Formula, Case, Functional, Remark, Result
a shorted capacitor of tetragonal (P4mm) PbTiO3 (001) between TiN(001) electrodes, "16 cation planes thick, ending in TiO2 below and PbO above, rock-salt TiN strained to fit the film, abrupt single-domain model, polarized toward the top interface", TASK on r²SCAN+rVV10 geometries, "the same calculation in HSE06 missed its lab check; the electrode is strained by up to 8.1%; sensitive to the k-mesh; carriers spilled into the film in r2SCAN+rVV10, so barriers and fields reflect a pinned band edge, not the interface", electron barrier (interface that the polarization points away from) -0.04 eV; electron barrier (interface that the polarization points toward) -0.19 eV; hole barrier (interface that the polarization points away from) 2.57 eV; hole barrier (interface that the polarization points toward) 2.73 eV
"MFM capacitor at V = 0 (film: Pca21 Hf0.5Zr0.5O2 (001), both electrodes: Mo (110))", "abrupt single-domain model, ordered alloy of 8 cation layers, bcc Mo coherently strained to the film, cubic fluorite as the polarization reference, full Al substitution of the terminal cations and 1/2 O vacancies per terminal cation at the top interface, polarized upward", r²SCAN+rVV10, the same calculation in HSE06 missed its lab check, electron barrier (interface that the polarization points away from) 1.55 eV; electron barrier (interface that the polarization points toward) 0.94 eV; hole barrier (interface that the polarization points away from) 3.04 eV; hole barrier (interface that the polarization points toward) 3.64 eV
T-phase (P4mm) PbTiO3 (001) layer between two grounded Pt (001) contacts, "17 cation planes thick, ending in PbO, fcc Pt strained to fit the film, single domain, with Ba in place of all the outermost cations at its top interface, polarized toward the top interface", RPBE on r²SCAN+rVV10 geometries, "the same calculation in HSE06 missed its lab check; carriers spilled into the film in r2SCAN+rVV10, so barriers and fields reflect a pinned band edge, not the interface", electron barrier (interface that the polarization points away from) 1.02 eV; electron barrier (interface that the polarization points toward) -0.13 eV; hole barrier (interface that the polarization points away from) 0.71 eV; hole barrier (interface that the polarization points toward) 1.86 eV
short-circuited Mo(110)/ZrO2(100)/Mo(110) capacitor with a tetragonal (P42/nmc) film, "8 cation planes thick, clamped to the polar phase's lattice, pseudocubic indices, fourfold axis in the plane along the polar phase's long axis, bcc Mo strained to fit the film, abrupt single-domain model", TASK on r²SCAN+rVV10 geometries, the same calculation in HSE06 missed its lab check, electron barrier (mean of both interfaces) 1.09 eV; hole barrier (mean of both interfaces) 4.24 eV
a shorted capacitor of wurtzite GaN (0001) between Ta-ended TaN(111) electrodes, "8 cation planes thick, rock-salt TaN strained to fit the film, single domain", LDA on r²SCAN+rVV10 geometries, "the same calculation in HSE06 missed its lab check; an interface reacted; a band edge is near the Fermi level in r2SCAN+rVV10, so carriers may spill into the film; in GaN, electron barriers came out too high and hole barriers too low", electron barrier (interface that the polarization points away from) 0.40 eV; electron barrier (interface that the polarization points toward) -0.08 eV; hole barrier (interface that the polarization points away from) 1.59 eV; hole barrier (interface that the polarization points toward) 2.07 eV
shorted MIM structure with rhodium-terminated RhAl(001) plates and a (001)-oriented P4mm PbTiO3 insulator, "17 cation-containing layers, TiO2 facing the electrodes, RhAl of CsCl type strained into registry with the film, atomically abrupt, monodomain", HSE06 band edges on the r²SCAN+rVV10 line-up, "this method missed its lab check; the electrode is strained by up to 7.8%; carriers spilled into the film in r2SCAN+rVV10, so barriers and fields reflect a pinned band edge, not the interface", electron barrier (interface that the polarization points away from) 1.26 eV; electron barrier (interface that the polarization points toward) 0.16 eV; hole barrier (interface that the polarization points away from) 1.64 eV; hole barrier (interface that the polarization points toward) 2.74 eV
a shorted capacitor of wurtzite Al0.67Sc0.33N (0001) on Ti-ended TiN(111) and under Al(111), "8 cation planes thick, ordered alloy with zigzag chains of the rarer cation, rock-salt TiN and fcc Al strained to fit the film, abrupt single-domain model, polarized toward the top interface", PBEsol with a finer k-mesh on r²SCAN+rVV10 geometries, the same calculation in HSE06 missed its lab check; the bottom electrode is strained by up to 5.6%, electron barrier (interface that the polarization points away from) 0.44 eV; electron barrier (interface that the polarization points toward) 0.85 eV; hole barrier (interface that the polarization points away from) 2.39 eV; hole barrier (interface that the polarization points toward) 1.98 eV
wurtzite AlN(0001) capacitor with Ru(0001) electrodes under short-circuit boundary conditions, "10 cation planes thick, hcp Ru strained to fit the film, abrupt single-domain model", TASK on r²SCAN+rVV10 geometries, the same calculation in HSE06 missed its lab check; sensitive to the k-mesh, electron barrier (interface that the polarization points away from) 3.88 eV; electron barrier (interface that the polarization points toward) 4.03 eV; hole barrier (interface that the polarization points away from) 2.13 eV; hole barrier (interface that the polarization points toward) 1.98 eV
wurtzite GaN(0001) capacitor with short-circuited Au(111) electrodes, "thickness = 8 cation planes, misfit strain applied to the fcc Au electrodes, abrupt interfaces and a single domain assumed", HSE06 band edges on the r²SCAN+rVV10 line-up, "this method missed its lab check; in GaN, electron barriers came out too high and hole barriers too low", electron barrier (interface that the polarization points away from) 2.14 eV; electron barrier (interface that the polarization points toward) 1.33 eV; hole barrier (interface that the polarization points away from) 1.14 eV; hole barrier (interface that the polarization points toward) 1.96 eV
short-circuited TiN(111)/GaN(0001)/TiN(111) capacitor with a wurtzite film and N-terminated electrodes, "single-domain slab with 8 cation planes, TiN in the NaCl structure strained to fit it, atomically abrupt interfaces", LDA on r²SCAN+rVV10 geometries, "the same calculation in HSE06 missed its lab check; the electrode is strained by up to 6.6%; an electrode reconstructed; sensitive to the k-mesh; in GaN, electron barriers came out too high and hole barriers too low", electron barrier (interface that the polarization points away from) 1.00 eV; electron barrier (interface that the polarization points toward) 0.89 eV; hole barrier (interface that the polarization points away from) 0.98 eV; hole barrier (interface that the polarization points toward) 1.10 eV
"shorted ZrO2-based FeCAP (Pca21 phase, (111) orientation) with Cu(111) electrodes", "6-cation-layer monodomain film, abrupt interfaces, face-centered cubic copper strained to match, cubic fluorite as the polarization reference", HSE06 band edges on the r²SCAN+rVV10 line-up, this method missed its lab check; the electrode is strained by up to 5.3%, electron barrier (interface that the polarization points away from) 1.90 eV; electron barrier (interface that the polarization points toward) 1.76 eV; hole barrier (interface that the polarization points away from) 3.64 eV; hole barrier (interface that the polarization points toward) 3.77 eV
"shorted ZrO2-based FeCAP (Pca21 phase, (111) orientation) with Al(111) electrodes", "6-cation-layer monodomain film, abrupt interfaces, face-centered cubic aluminum strained to match, cubic fluorite as the polarization reference", HSE06 band edges on the r²SCAN+rVV10 line-up, this method missed its lab check, electron barrier (interface that the polarization points away from) 1.29 eV; electron barrier (interface that the polarization points toward) 1.40 eV; hole barrier (interface that the polarization points away from) 4.25 eV; hole barrier (interface that the polarization points toward) 4.14 eV
WZ AlN(0001) between B-terminated ZrB2(0001) plates with no voltage across them, "film thickness 8 cation planes, AlB2-structured ZrB2 strained in-plane to match the film, atomically sharp interfaces, single-domain state", LDA on r²SCAN+rVV10 geometries, the same calculation in HSE06 missed its lab check, electron barrier (interface that the polarization points away from) 1.79 eV; electron barrier (interface that the polarization points toward) 3.08 eV; hole barrier (interface that the polarization points away from) 2.57 eV; hole barrier (interface that the polarization points toward) 1.28 eV
a shorted capacitor of wurtzite Al0.67Sc0.33N (0001) on Pt(111) and under Ti-ended TiN(111), "8 cation planes thick, ordered alloy with zigzag chains of the rarer cation, fcc Pt and rock-salt TiN strained to fit the film, abrupt single-domain model, polarized toward the top interface", r²SCAN+rVV10, the same calculation in HSE06 missed its lab check; the top electrode is strained by up to 5.6%, electron barrier (interface that the polarization points away from) 1.88 eV; electron barrier (interface that the polarization points toward) 1.74 eV; hole barrier (interface that the polarization points away from) 1.42 eV; hole barrier (interface that the polarization points toward) 1.55 eV
a shorted capacitor of polar (Pca21) Hf0.5Zr0.5O2 (001) on Ti-ended TiN(111) and under W(110), "8 cation planes thick, ordered alloy, rock-salt TiN and bcc W strained to fit the film, abrupt single-domain model, polarization counted from cubic fluorite, polarized away from the top interface", RPBE on r²SCAN+rVV10 geometries, the same calculation in HSE06 missed its lab check; the film became distorted at an interface, electron barrier (interface that the polarization points away from) 1.19 eV; electron barrier (interface that the polarization points toward) 0.42 eV; hole barrier (interface that the polarization points away from) 2.93 eV; hole barrier (interface that the polarization points toward) 3.69 eV
a shorted capacitor of polar (Pca21) Hf0.5Zr0.5O2 (001) between Rh(001) electrodes, "8 cation planes thick, ordered alloy, fcc Rh strained to fit the film, abrupt single-domain model, polarization counted from cubic fluorite", RPBE on r²SCAN+rVV10 geometries, the same calculation in HSE06 missed its lab check; the electrode is strained by up to 6.2%; an electrode reconstructed, electron barrier (interface that the polarization points away from) 2.03 eV; electron barrier (interface that the polarization points toward) 2.40 eV; hole barrier (interface that the polarization points away from) 2.12 eV; hole barrier (interface that the polarization points toward) 1.76 eV
a shorted capacitor of wurtzite Al0.67Sc0.33N (0001) between Ta(110) electrodes, "8 cation planes thick, ordered alloy with zigzag chains of the rarer cation, bcc Ta strained to fit the film, single domain", r²SCAN+rVV10, the same calculation in HSE06 missed its lab check; the electrode is strained by up to 5.2%; an interface reacted, electron barrier (interface that the polarization points away from) 0.87 eV; electron barrier (interface that the polarization points toward) 0.97 eV; hole barrier (interface that the polarization points away from) 2.44 eV; hole barrier (interface that the polarization points toward) 2.34 eV
orthorhombic (Pca2_1) HfO2(001) ferroelectric capacitor with N-terminated TaN(111) electrodes at zero bias, "8 cation layers, rock-salt TaN strained to match the film, abrupt interfaces, single domain, polarization referenced to cubic fluorite", HSE06 band edges on the r²SCAN+rVV10 line-up, this method missed its lab check; an electrode reconstructed, electron barrier (interface that the polarization points away from) 2.14 eV; electron barrier (interface that the polarization points toward) 3.65 eV; hole barrier (interface that the polarization points away from) 4.11 eV; hole barrier (interface that the polarization points toward) 2.60 eV
orthorhombic (Pca2_1) Hf0.5Zr0.5O2(001) ferroelectric capacitor with Ti-terminated TiN(111) electrodes at zero bias, "8 cation planes thick, ordered alloy, rock-salt TiN strained to fit the film, abrupt single-domain model, polarization counted from cubic fluorite, with 1/6 O removed for each outermost cation at its top interface, polarized away from the top interface", r²SCAN+rVV10, the same calculation in HSE06 missed its lab check; the film became distorted at an interface, electron barrier (interface that the polarization points away from) 0.82 eV; electron barrier (interface that the polarization points toward) 0.50 eV; hole barrier (interface that the polarization points away from) 3.76 eV; hole barrier (interface that the polarization points toward) 4.07 eV
a shorted capacitor of tetragonal (P4mm) BaTiO3 (001) between IrO2-ended SrIrO3(001) electrodes, "17 cation planes thick, ending in BaO, cubic perovskite SrIrO3 strained to fit the film, abrupt single-domain model", RPBE on r²SCAN+rVV10 geometries, "the same calculation in HSE06 missed its lab check; a band edge is near the Fermi level in r2SCAN+rVV10, so carriers may spill into the film", electron barrier (interface that the polarization points away from) 0.74 eV; electron barrier (interface that the polarization points toward) 0.01 eV; hole barrier (interface that the polarization points away from) 1.14 eV; hole barrier (interface that the polarization points toward) 1.87 eV
(001)-oriented ferroelectric KNbO3 film (P4mm) sandwiched between short-circuited TiN(001) electrodes, "17 cation planes thick, ending in KO, rock-salt TiN strained to fit the film, abrupt single-domain model, polarity named as it started", LDA on r²SCAN+rVV10 geometries, "the same calculation in HSE06 missed its lab check; the electrode is strained by up to 6.0%; the film lost most of its polarization as it relaxed; carriers spilled into the film in r2SCAN+rVV10, so barriers and fields reflect a pinned band edge, not the interface; rough, as the potential in the film isn't linear", electron barrier (interface that the polarization points away from) -0.52 eV; electron barrier (interface that the polarization points toward) -0.51 eV; hole barrier (interface that the polarization points away from) 2.01 eV; hole barrier (interface that the polarization points toward) 1.99 eV
"shorted Hf0.5Zr0.5O2-based FeCAP (Pca21 phase, (001) orientation) with Ni(001) electrodes", "thickness = 8 cation planes, ordered alloy configuration, misfit strain applied to the fcc Ni electrodes, abrupt interfaces and a single domain assumed, polarization w.r.t. nonpolar cubic fluorite", LDA on r²SCAN+rVV10 geometries, the same calculation in HSE06 missed its lab check, electron barrier (interface that the polarization points away from) 1.79 eV; electron barrier (interface that the polarization points toward) 1.95 eV; hole barrier (interface that the polarization points away from) 2.19 eV; hole barrier (interface that the polarization points toward) 2.04 eV
a shorted capacitor of tetragonal (P4mm) PbTiO3 (001) between Cr(001) electrodes, "17 cation planes thick, ending in TiO2, bcc Cr strained to fit the film, abrupt single-domain model", PBEsol on r²SCAN+rVV10 geometries, "the same calculation in HSE06 missed its lab check; carriers spilled into the film in r2SCAN+rVV10, so barriers and fields reflect a pinned band edge, not the interface", electron barrier (interface that the polarization points away from) 0.16 eV; electron barrier (interface that the polarization points toward) -0.29 eV; hole barrier (interface that the polarization points away from) 1.49 eV; hole barrier (interface that the polarization points toward) 1.94 eV
(001)-oriented ferroelectric BaTiO3 film (P4mm) sandwiched between short-circuited TiC(001) electrodes, "17 cation planes thick, ending in BaO, rock-salt TiC strained to fit the film, abrupt single-domain model", TASK on r²SCAN+rVV10 geometries, "the same calculation in HSE06 missed its lab check; the electrode is strained by up to 8.2%; carriers spilled into the film in r2SCAN+rVV10, so barriers and fields reflect a pinned band edge, not the interface", electron barrier (interface that the polarization points away from) -0.19 eV; electron barrier (interface that the polarization points toward) 0.13 eV; hole barrier (interface that the polarization points away from) 2.82 eV; hole barrier (interface that the polarization points toward) 2.50 eV
a shorted capacitor of polar (Pca21) HfO2 (001) between O-ended RuO2(100) electrodes, "8 cation planes thick, rutile RuO2 strained to fit the film, abrupt single-domain model, polarization counted from cubic fluorite", HSE06 band edges on the r²SCAN+rVV10 line-up, this method missed its lab check; an electrode reconstructed; sensitive to spin, electron barrier (interface that the polarization points away from) 4.50 eV; electron barrier (interface that the polarization points toward) 2.79 eV; hole barrier (interface that the polarization points away from) 1.60 eV; hole barrier (interface that the polarization points toward) 3.31 eV
a shorted capacitor of tetragonal (P4mm) BaTiO3 (001) between Co-ended CoAl(001) electrodes, "17 cation planes thick, ending in TiO2, CsCl-type CoAl strained to fit the film, abrupt single-domain model", spin-polarized r²SCAN+rVV10 on geometries relaxed without spin, "the same calculation in HSE06 missed its lab check; carriers spilled into the film in r2SCAN+rVV10, so barriers and fields reflect a pinned band edge, not the interface", electron barrier (interface that the polarization points away from) 0.53 eV; electron barrier (interface that the polarization points toward) -0.05 eV; hole barrier (interface that the polarization points away from) 1.68 eV; hole barrier (interface that the polarization points toward) 2.26 eV
short-circuited WSi2(110)/wurtzite AlN(0001)/WSi2(110) capacitor, "8 cation planes thick, tetragonal WSi2 strained to fit the film, abrupt single-domain model", PBEsol on r²SCAN+rVV10 geometries, the same calculation in HSE06 missed its lab check; an electrode reconstructed, electron barrier (interface that the polarization points away from) 2.20 eV; electron barrier (interface that the polarization points toward) 2.51 eV; hole barrier (interface that the polarization points away from) 2.03 eV; hole barrier (interface that the polarization points toward) 1.72 eV
T-phase (P4mm) KNbO3 (001) layer between two grounded Ag (001) contacts, "17 cation planes thick, ending in NbO2, fcc Ag strained to fit the film, abrupt single-domain model, polarity named as it started", spin-polarized r²SCAN+rVV10 on geometries relaxed without spin, "the same calculation in HSE06 missed its lab check; the film lost most of its polarization as it relaxed; sensitive to the k-mesh; carriers spilled into the film in r2SCAN+rVV10, so barriers and fields reflect a pinned band edge, not the interface; rough, as the potential in the film isn't linear", electron barrier (interface that the polarization points away from) -0.47 eV; electron barrier (interface that the polarization points toward) -0.42 eV; hole barrier (interface that the polarization points away from) 2.41 eV; hole barrier (interface that the polarization points toward) 2.37 eV
orthorhombic (Pca2_1) Hf0.5Zr0.5O2(001) ferroelectric capacitor with Zr-terminated ZrN(111) electrodes at zero bias, "d = 8 cation planes, ordered cation sublattice, B1-phase ZrN strained to be commensurate with the film, one domain, abrupt junctions, P referred to the cubic fluorite parent phase", TASK on r²SCAN+rVV10 geometries, "the same calculation in HSE06 missed its lab check; the electrode is strained by up to 6.7%; a band edge is near the Fermi level in r2SCAN+rVV10, so carriers may spill into the film", electron barrier (interface that the polarization points away from) 1.04 eV; electron barrier (interface that the polarization points toward) 0.08 eV; hole barrier (interface that the polarization points away from) 4.27 eV; hole barrier (interface that the polarization points toward) 5.24 eV
SrRuO3/t-PbTiO3 (P4mm)/SrRuO3 (001) junction with SrO-terminated electrodes at zero bias (short circuit), "17 cation planes thick, ending in TiO2, cubic perovskite SrRuO3 strained to fit the film, abrupt single-domain model, with Sn in place of all the outermost cations at its top interface, polarized away from the top interface", HSE06 band edges on the r²SCAN+rVV10 line-up, "this method missed its lab check; sensitive to spin; carriers spilled into the film in r2SCAN+rVV10, so barriers and fields reflect a pinned band edge, not the interface", electron barrier (interface that the polarization points away from) 1.74 eV; electron barrier (interface that the polarization points toward) 0.24 eV; hole barrier (interface that the polarization points away from) 1.11 eV; hole barrier (interface that the polarization points toward) 2.61 eV
T-phase (P4mm) BaTiO3 (001) layer between two grounded V (001) contacts, "16 cation planes thick, ending in TiO2 below and BaO above, bcc V strained to fit the film, abrupt single-domain model, polarized away from the top interface", RPBE on r²SCAN+rVV10 geometries, "the same calculation in HSE06 missed its lab check; the electrode is strained by up to 5.9%; carriers spilled into the film in r2SCAN+rVV10, so barriers and fields reflect a pinned band edge, not the interface", electron barrier (interface that the polarization points away from) -0.39 eV; electron barrier (interface that the polarization points toward) -0.05 eV; hole barrier (interface that the polarization points away from) 2.30 eV; hole barrier (interface that the polarization points toward) 1.96 eV
T-phase (P4mm) PbTiO3 (001) layer between two grounded Ir (001) contacts, "17 cation planes thick, ending in TiO2, fcc Ir strained to fit the film, abrupt single-domain model", spin-polarized r²SCAN+rVV10 on geometries relaxed without spin, "the same calculation in HSE06 missed its lab check; carriers spilled into the film in r2SCAN+rVV10, so barriers and fields reflect a pinned band edge, not the interface", electron barrier (interface that the polarization points away from) 0.49 eV; electron barrier (interface that the polarization points toward) -0.39 eV; hole barrier (interface that the polarization points away from) 1.50 eV; hole barrier (interface that the polarization points toward) 2.38 eV